With SevenNet-l3i5 (machine-learned potential), we obtain for Mg4ZnSe5 (No. 160) an atomic volume of 26 Å³ per atom.
With PBEsol, we obtain for HfRuRhAl (F-43m) a calculated band-gap energy of 0.0 eV.
With AFQMC, we obtain for aluminum chloride oxide (AlOCl) (No. 59) an E_coh of 5.238 eV atom⁻¹.
Calculations on AgBiS (No. 62) with PET-OMat-S (machine-learned potential) (remark: without LO-TO splitting) yield a highest Γ-point phonon frequency of 295 cm-1.